rev-vdW-DF2//r2SCAN+rVV10 run on bare Mo(110), reaction MoCl5 → MoCl4* + Cl* at a full inhibitor layer of 1,2,4-triazole (bound by triazole → C2H3N3*; 2.6 per nm²), less one molecule per cell,, 1.54 nm² cell (remark: not checked against measurements) finished: ΔE_r for forming the adsorbed products from the non-interacting reactants = -6.77 eV
optB88-vdW//rev-vdW-DF2 run on detachment of acac from SiH in SiHOC(CH3)(CHC(CH3)(O))* on Ru(10-15), with both fragments remaining adsorbed, acac: acetylacetonate (remark: not checked against measurements; a bond is so stretched that an adsorbate may be little more than its pieces) finished: reaction energy relative to isolated adsorbed species, without coadsorbate interactions = -0.52 eV